DFT results

[B3LYP-D4/C-PCM with 12 explicit outer waters] dication [Co(H2PO4)(H2O)5]²⁺ in water, octahedral, singlet, ligand bound by 1 phosphoryl O, protonated at phosphoryl O ×2; ligand, in any protonation state: phosphate (remark: a structure keeps a stray imaginary mode): ⟨r(Co–O_phosphoryl)⟩ = 1.889 Å, d_avg(Co–OH₂) = 1.926 Å, number of solute–outer water hydrogen bonds with the solute as donor = 10, number of HOH···solute hydrogen bonds from the outer waters = 2